Within WC, neutral Zn on the Bi site (Zn<sub>Bi</sub>) (4-fold site) in tetragonal Ca<sub>2</sub>MgZnBi<sub>4</sub> (space group I-4m2) (32-atom cell, from the pure elements) (remark: doubtful: it includes the strain energy of another functional's geometry) is found to have a defect formation energy of 1.78 eV.